compound & space group & case & method & result \\
\hline
B1 thallium(I) chloride & - & -1% equibiaxial strain in (110) & PET-OMat-S (machine-learned potential) & lowest zone-center optical phonon frequency (negative if imaginary) 60.98 cm-1 \\
orthorhombic ZrNbMo2Si2 & Pmn2_1, no. 31 & - & r2SCAN+SOC & mean atomic volume 16 Å3/atom \\
cubic CoNi5Te8 & F-43m, no. 216 & - & mBEEF & density of electronic states g(E) within roughly 0.4 eV on either side of the Fermi level 0.592 states/eV per atom \\
Fe2Co7 & P-31m & - & MACE-MPA-0 (machine-learned potential) & elastic stiffness coefficient c44 49.96 GPa; Poisson's ratio (Voigt–Reuss–Hill average) 0.336; speed of sound (longitudinal, polycrystalline) 5.132 km s⁻¹; S-wave velocity of the polycrystalline material 2.550 km s⁻¹; θ_D from the mean sound velocity 380.9 K \\
monoclinic SrCaAg2O4 & C2/m, no. 12 & - & DFT (r2SCAN) & electron effective mass 0.38 m_0 \\
hexagonal YAu3Si2 & P6/mmm, no. 191 & - & hybrid DFT (HSE06) & lowest zone-center optical phonon frequency (negative if imaginary) -50.59 cm-1 \\
tetragonal Cs5CoSO2 & P4/mmm, no. 123 & - & MS1 & total magnetic moment per atom 0.2 μ_B/atom \\
tetragonal mercurous iodide (HgI) & I4/mmm, no. 139 & -2% equibiaxial strain in (001) & r2SCAN+D3(BJ) & strain-induced change in total energy 2.788 meV/atom; average in-plane stress (tensile positive) -0.634 GPa \\